Computed values

Compound; Space group; Method; Result
CsCl-type RuSi; Pm-3m; GGA-PBE; atomic volume 12.6 Å³/atom
Li2CP2; I4/mmm; GGA-PBEsol; computed lowest direct band-gap energy E_dir 0.890 eV